First-principles data

Within PBEsol, the band of the scissor of NH2 bonded to Si (one mode per cell) at the reacting site after the step NH3(g) → NH2* + H* (at the two atoms of one dimer (bare Si and bare Si)) on clean 2×1-reconstructed Si(001) surface (2.4 nm² surface cell) (remark: not checked against measurements; the product may have lower forms) is found to have an infrared band strength per cell for out-of-plane polarisation of 42 km/mol. The band of the symmetric N-H stretch of NH2 bonded to Hf and N (one mode per cell) at the reacting site after the step O-HfCl3* + N2H4 → O-HfCl2(NHNH2)* + HCl (earlier: HfCl4 binds at O-H and loses Cl as HCl) on hydroxylated (101) face of α-cristobalite SiO2 with 4.9 OH nm⁻² present as single silanols (1.6 nm² surface cell) was studied in PBEsol (remark: not checked against measurements; the product may have lower forms; rough, from few k-points), where its integrated IR absorption intensity per cell, summed over both in-plane polarisations equals 7.6 km/mol.